First-principles data

With DFT (PBEsol), we obtain for the band of the O-H stretch of hydrogen-bonded OH bonded to Si (the higher in wavenumber of 2 such; one mode per cell) at the reacting site after the step Hf-O-H* + GaMe3 → Hf-O-GaMe2* + CH4 (earlier: HfCl4 binds at O-H and loses Cl as HCl, then H2O replaces the grafted group's Cl with OH, releasing HCl (three times)) on α-cristobalite SiO2(101) slab bearing 4.9 single silanols (≡Si-OH) per square nanometer of surface (simulation cell of 1.6 nm²) (remark: not checked against measurements; the product may have lower forms) an infrared intensity per cell for polarization perpendicular to the surface of 240 km/mol.